CuHgSbSe3 (Cmc21) by DFT-r2SCAN -> formation energy per atom -0.19 eV per atom
Sb(N3)3 (R-3) by r2SCAN+D4 -> formation energy per atom 0.59 eV per atom
PNCl2 (P41) by rev-vdW-DF2 -> formation energy per atom -0.66 eV per atom [expt.: P3N3Cl6 (Pnma): formation enthalpy = -194.1 kcal/mol (relative to white phosphorus)]
ScW5Pt2 (P4/mmm) by DFT-PBE -> formation energy per atom -0.18 eV per atom
CHONS (P-1, no. 2) by r2SCAN+D4 -> formation energy per atom -0.17 eV per atom
BiRhTb (P-62m, no. 189) by DFT-r2SCAN -> formation energy per atom -0.85 eV per atom
Ti2S3 (R-3) by DFT-r2SCAN -> formation energy per atom -1.62 eV per atom
Ba4PrMn3O12 (R-3m) by DFT-r2SCAN -> formation energy per atom -2.69 eV per atom
Ba4HgCdP4 (Cm) by r2SCAN+rVV10 -> formation energy per atom -1.05 eV per atom
I<sub>13</sub>In<sub>3</sub>Na<sub>4</sub> (R3m, no. 160) by DFT-PBE -> formation energy per atom -0.82 eV per atom
CaO<sub>3</sub>Ti (P2<sub>1</sub>/c, no. 14) by DFT-r2SCAN -> formation energy per atom -3.37 eV per atom [expt.: CaO3Ti (Pnma): formation enthalpy = -1660.6 kJ/mol (298 K)]
BaNdO<sub>6</sub>V<sub>2</sub> (Fm-3m, no. 225), nonmagnetic calculation by DFT-PBE -> formation energy per atom -2.71 eV per atom
K2TiS3 (Cmc21) by DFT-PBE -> formation energy per atom -1.39 eV per atom
cubic Cs<sub>3</sub>Sb by HSEsol -> formation energy per atom -0.44 eV per atom
AsCrO<sub>4</sub> (Cmcm, no. 63) by DFT-r2SCAN -> formation energy per atom -1.77 eV per atom [expt.: AsCrO4 (phase not stated): formation enthalpy = -1062.1 kJ/mol, or -1.8347 eV/atom (298.15 K)]
BaCl<sub>6</sub>Pt (P6<sub>3</sub>/m, no. 176) by r2SCAN+rVV10 -> formation energy per atom -1.51 eV per atom [expt.: BaCl6Pt (phase not stated): formation enthalpy = -283.2 kcal/mol (298 K)]